Calculated properties

* orthorhombic Y₄Au₆SiGe [No. 42]: PBEsol (remark: doubtful: the cell and its end members may not have kept one structure) excess enthalpy over a mechanical mixture of Pmm2 Y₂Au₃Ge and Pmm2 Y₂Au₃Si -0.633 meV/atom